Calculated properties

We ran hybrid DFT (HSE06) on Ba(SCN)2 (space group C2/c) and found that its computed electronic band gap is 5.1 eV. When TaInMg2O6 (space group R3) is calculated with hybrid DFT (HSE06), the computed electronic band gap is 5.6 eV. When Ga2Sc3Ge3 (space group I4cm) is calculated with DFT (r2SCAN), the formation energy per atom is -0.7 eV atom⁻¹. When Ga4SbP3 (space group Amm2) is calculated with r2SCAN+rVV10, the formation energy per atom is -0.4 eV atom⁻¹. When ZrNi4Cu3O12 (space group Im-3) is calculated with DFT (r2SCAN), the bulk modulus B_0 is 237 GPa. We ran HSE06+D3 on HfTeSe4 (space group P2/m) and found that its computed minimum direct band gap is 1.06 eV, its computed E_g (with SOC) is 0.95 eV, its crystal density is 6.89 g/cc and its E_compound − E_competing phases is 71 meV per atom. We ran r2SCAN+rVV10 on stannite Cu2CdSiTe4 (space group I-42m) (temperature: 300) and found that its lattice thermal conductivity along the most conductive direction at 300 K (BTE, r2SCAN) is 5.43 W/mK, its average LTC at 300 K excluding isotope scattering, from r2SCAN Boltzmann transport calculations is 5.11 W/mK, its τ_4ph⁻¹/τ_tot⁻¹ for heat-carrying modes (r2SCAN-BTE, T = 300 K) is 17.5 %, its phonon mean free path at 50% cumulative lattice thermal conductivity at 300 K (BTE, r2SCAN) is 116.9 nm, its lattice thermal conductivity along the a axis at 300 K from the Boltzmann transport equation with r2SCAN is 5.43 W/mK and its r2SCAN lattice thermal conductivity κ_L in the b direction at 300 K from the phonon Boltzmann equation is 5.43 W/mK. When W3Nd2O12 (space group Pbcn) is calculated with hybrid DFT (HSE06) (remark: 4f levels left out), the computed electronic band gap is 6.1 eV. When a (001)-oriented surface of La4Sb2O (space group I4/mmm) is calculated with r2SCAN+rVV10, the specific surface energy is 0.6 J/m^2. When the (11-2) surface of Ni3Pt7 (space group C2/m) is calculated with DFT (r2SCAN) (remark: on (11−2), O next to Ni, H to Pt), the dissociation barrier of adsorbed H2O (r2SCAN) is 0.87 eV, the r2SCAN H2O(g) dissociative chemisorption barrier is 0.20 eV and the E_TS(H2O dissociation, r²SCAN) is 0.196 eV. When Nb2As4O15 (space group P21) is calculated with DFT (r2SCAN), the average volume per atom is 15 Å³/atom. When Al2Ca4Si2O11 (space group C2) is calculated with DFT (r2SCAN), the average volume per atom is 11 Å³/atom. When the point defect Fe(i) in SnZrO4 (space group Cmmm) is calculated with r2SCAN, against HSE06's band edges, the ionisation energy of the defect's deepest level with respect to the closer band edge is 1.92 eV. We ran DFT (r2SCAN) on a dilute Pt solute in Hf8C4N (space group R-3m) and found that its ΔH_sol(Pt) is 0.73 eV, its ΔH_sol(Pt) at saturation is 3.36 eV and its volume change per Pt solute atom is 15.5 Å3. We ran r2SCAN+rVV10 on Ta6Mo5Os (space group Immm) and found that its shear modulus of elasticity is 110 GPa and its E-modulus is 289 GPa. We ran DFT (r2SCAN) on HfZr2N4 (space group Cmcm) and found that its average volume per atom is 12 Å³/atom.